gallium(III) nitride (GaN), magnesium–lithium defect pair (Mg_Ga–Li_Ga), charge -1, spin 1, about Cs symmetry, nucleus: Li with 4 N at 1.93 to 2.27 Å, part of the defect, 2.19 Å from the atom with the most spin; HSE06; ⁷Li Fermi contact coupling A_iso: -2.32 MHz; ⁷Li dipolar hyperfine coupling T (A∥ = a_iso + 2T): -1.71 MHz; ⁷Li quadrupole coupling constant (QCC): 0.36 MHz; asymmetry of the EFG tensor: 0.54; N↑ − N↓ in the atom's Voronoi cell: 0.068 electrons; Np↑ − Np↓ in the atom's PAW sphere: 0.007 electrons
monoclinic HfO2 in P21/c, Y on Hf's site next to interstitial Li, charge +1, spin 1/2, about C1 symmetry, nucleus: Li with 5 O at 1.80 to 2.19 Å and 3 Hf at 2.43 to 2.81 Å, part of the defect, 5.15 Å from the atom with the most spin; DD-PBE0 on HSE06 geometries (remark: a lower, rearranged state exists); ⁷Li Fermi contact coupling A_iso: -0.03 MHz; ⁷Li dipolar hyperfine coupling T (A∥ = a_iso + 2T): 0.20 MHz; ⁷Li quadrupole coupling constant (QCC): 0.23 MHz; N↑ − N↓ in the atom's Voronoi cell: 0.000 electrons